With r²SCAN, we obtain for OsIr(001) [Pmma] a work function Φ of 5.36 eV.
With PBE, we obtain for CaAu(111) [Cmcm] a work function Φ of 3.10 eV.
Calculations on the (010) surface of TiIr [Cmcm] with PBE yield a work function Φ of 4.60 eV.
Calculations on the (111) surface of Y2NiCu [Fm-3m] (no spin) with r²SCAN yield a work function Φ of 2.96 eV.
Calculations on LiMgHf<sub>2</sub>Ge<sub>2</sub>(111) [P-4m2] with PBE yield a work function Φ of 4.12 eV.
Calculations on CsCl-type HfRu(110) with PBE yield a work function Φ of 4.28 eV.
Calculations on the (105) surface of Zr3Hg2H4 [I4/mmm] with r²SCAN+rVV10 yield a work function Φ of 4.25 eV.
With r²SCAN+rVV10, we obtain for ThPt<sub>3</sub>Hg(001) [I4/mmm] (another cut of the same face) a work function Φ of 3.75 eV.
Calculations on L10 TiRh(110) with r²SCAN+rVV10 yield a work function Φ of 4.34 eV.
With r²SCAN, we obtain for calcium magnesium silicide(001) [I4/mmm] a work function Φ of 2.69 eV.
Calculations on Hf<sub>2</sub>Te(001) [P4/nmm] with r²SCAN yield a work function Φ of 3.89 eV.
Calculations on PrZrGe(001) [I4/mmm] with r²SCAN yield a work function Φ of 2.42 eV.
Calculations on La<sub>3</sub>IrIn(110) [Pm-3m] with PBE yield a work function Φ of 2.58 eV.
Calculations on NaCl-type lutetium mononitride(100) with PBE yield a work function Φ of 3.15 eV.
Calculations on orthorhombic palladium monogermanide(101) with r²SCAN+rVV10 yield a work function Φ of 4.89 eV.
With r²SCAN, we obtain for La<sub>3</sub>Mg<sub>3</sub>Ni<sub>2</sub>Au(10-10) [P-62m] (NSP calculation) a work function Φ of 2.49 eV.
With PBE, we obtain for BaAuSn(101) [Pnma] a work function Φ of 2.31 eV.
With r²SCAN+rVV10, we obtain for TiNiSb(110) [F-43m] (NSP calculation) a work function Φ of 4.47 eV.
With PBE, we obtain for the (111) surface of LiCaHf2Sn2 [P-4m2] a work function Φ of 3.40 eV.
Calculations on LaRh<sub>2</sub>Ge<sub>2</sub>(001) [I4/mmm] (another cut of the same face) with r²SCAN yield a work function Φ of 2.11 eV.
With PBE, we obtain for the (121) surface of LaAg2 [Imma] a work function Φ of 3.26 eV.
Calculations on Ag<sub>3</sub>Sb(001) [Pmmn] with r²SCAN yield a work function Φ of 4.50 eV.
With r²SCAN, we obtain for PrMgGe(112) [P4/nmm] a work function Φ of 3.35 eV.
Calculations on LaPt<sub>2</sub>Si<sub>2</sub>(111) [P4/nmm] with r²SCAN yield a work function Φ of 3.98 eV.